First-principles data

r2SCAN+rVV10//rev-vdW-DF2 predicts that CH3CH2C(O)CHCCHCHCH* on Ru(0001) (remark: the same calculation in rev-vdW-DF2 missed its lab check) has a ΔEf (vs. CH4(g), H2O(g), H2(g)) of 6.55 eV.